Q: What does GGA-PBEsol give for Ca4H6BrCl (C2/m, #12) (+3% uniaxial deformation along [010], cell otherwise fixed)?
A: The hole mass (harmonic mean over directions) is 0.210 m_e, the energy relative to the unstrained cell is 2.738 meV/atom and the uniaxial stress, positive in tension is 2.571 GPa.

Q: What does GGA-PBEsol give for SrTaH7 (P2_1/m, #11)?
A: The hole mass (harmonic mean over directions) is 0.826 m_e.

Task: estimate the r²SCAN result for SrSc2O4 (strontium scandate) (Ama2, #40).
Answer: hole mass (harmonic mean over directions) 4.616 m_e

Task: estimate the r²SCAN+D3(BJ)-ATM result for C3H5N9 (P-1) (at 1.5 GPa) (remark: doubtful).
Answer: hole mass (harmonic mean over directions) 4.786 m_e

Q: What does r²SCAN+D3(BJ) give for CS14 (R-3m) (at 2 GPa)?
A: The hole mass (harmonic mean over directions) is 2.544 m_e.

Q: What does r²SCAN give for LiTiIrSn (F-43m, #216)?
A: The hole mass (harmonic mean over directions) is 0.772 m_e, the shear modulus (Hill average) is 73.82 GPa, the Young's modulus (Hill average) is 191.3 GPa, the elastic constant C11 is 218.4 GPa and the elastic constant C12 is 124.6 GPa.

Q: What does r²SCAN give for Pb2MgZnTe4 (Pm, #6)?
A: The hole mass (harmonic mean over directions) is 0.493 m_e.

Q: What does TASK give for Mg2PbSnSe4 (P2/m, #10)?
A: The hole mass (harmonic mean over directions) is 0.297 m_e.

Q: What does TASK give for Cd4MgS5 (I-4m2, #119)?
A: The hole mass (harmonic mean over directions) is 0.558 m_e.

Task: estimate the GGA-PBEsol result for MgZn5S3Te3 (P3m1).
Answer: hole mass (harmonic mean over directions) 0.248 m_e

Q: What does r²SCAN give for MgHgZn2TeSe3 (Cm, #8)?
A: The hole mass (harmonic mean over directions) is 0.282 m_e.

Task: estimate the N12 result for LiCa2AgCl6 (R3, #146) (P = 1.5 GPa) (remark: doubtful).
Answer: hole mass (harmonic mean over directions) 3.528 m_e

Q: What does TASK give for CsAgPdSe2 (Imm2)?
A: The hole mass (harmonic mean over directions) is 0.941 m_e.

Task: estimate the r²SCAN result for ZnTe (zinc telluride) (Pnma, #62).
Answer: hole mass (harmonic mean over directions) 0.342 m_e
Experiment gives ZnTe (zincblende, F-43m) a hole mass of 0.65 m_e.

Task: estimate the r²SCAN result for SrCaY4O8 (F-43m, #216) ((001) biaxial strain, ε = -2.4%).
Answer: hole mass (harmonic mean over directions) 1.552 m_e, energy relative to the unstrained cell 8.398 meV/atom and mean in-plane stress, positive in tension -3.357 GPa

Q: What does r²SCAN+rVV10 give for SiH4 (I-43m)?
A: The hole mass (harmonic mean over directions) is 1.253 m_e.

Q: What does rev-vdW-DF2 give for alpha-krypton difluoride (P = 1 GPa) (remark: doubtful)?
A: The hole mass (harmonic mean over directions) is 2.815 m_e.

Q: What does LDA give for BrI (Cmcm, #63) ((001) biaxial strain, ε = -3%) (remark: doubtful)?
A: The hole mass (harmonic mean over directions) is 1.634 m_e.

Task: estimate the GGA-PBEsol result for InAl2Ga2Sb5 (Cm) (Cm order).
Answer: hole mass (harmonic mean over directions) 0.081 m_e and energy relative to the Imm2 order -0.542 meV/atom

Q: What does MS-B86bl give for PtSiS (Pca2_1, #29)?
A: The hole mass (harmonic mean over directions) is 0.389 m_e.

Task: estimate the r²SCAN result for KO (potassium peroxide) (Cmce, #64) (remark: doubtful).
Answer: hole mass (harmonic mean over directions) 4.016 m_e

Q: What does GGA-PBEsol give for SiSn (I-4, #82)?
A: The hole mass (harmonic mean over directions) is 0.105 m_e, the shear modulus (Hill average) is 38.23 GPa, the Young's modulus (Hill average) is 95.33 GPa, the elastic constant C11 is 106.3 GPa and the elastic constant C12 is 37.53 GPa.

Q: What does SOGGA11 give for C8H8BrNSe2 (P2_1, #4) (P = 2 GPa) (remark: doubtful)?
A: The hole mass (harmonic mean over directions) is 2.736 m_e.

Q: What does rev-vdW-DF2 give for SnO (tin monoxide) (Pmn2_1, #31)?
A: The hole mass (harmonic mean over directions) is 0.884 m_e.